First-principles data

Formula  Symmetry  Case  Method  Result
Fe2PdNi  P4/mmm  +1.5% biaxial strain parallel to (001)  vdW-DF-C09  magnetization M 1.64 μB per atom
HgMn5Se2Te4  P3m1  -  PET-OMat-S (machine-learned potential)  formation energy per atom -0.15 eV atom⁻¹
L12 LaPd3  -  -  DFT (PBEsol)  second-order elastic constant C44 57.97 GPa; VRH Poisson's ratio 0.318; aggregate compressional wave velocity V_P 4.363 km/s; aggregate shear-wave velocity V_S 2.254 km/s; Debye temperature Θ_D from the average sound velocity 286.8 K
Zr3Mn  P4/mmm  -  PET-OMat-S (machine-learned potential)  formation energy per atom -0.02 eV atom⁻¹
Mg3Se2Te  P3m1  +1.5% biaxial strain in the (0001) plane, other dimensions held  mBJ  calculated lowest direct bandgap 2.841 eV
stannite Cu2CdGeSe4  -  -1.2% biaxial strain parallel to (001)  DFT-LDA  mean atomic volume 22.0 Å^3/atom
Sn3PbS2Se2  -  2D sheet, in-plane strain: +0.75%, biaxial  DFT (PBEsol)  mean NN distance 2.655 Å; thickness between the outermost atoms 2.811 Å; minimum first-shell distance around Pb 2.665 Å; first-shell Pb bond distance (max.) 3.079 Å
Ta2MoReS8  Cm  -1.2% biaxial strain in the (100) plane  PBE+D3(BJ)  strain energy per atom 4.510 meV atom⁻¹; direction-averaged in-plane stress σ_ip (positive for tension) -3.200 GPa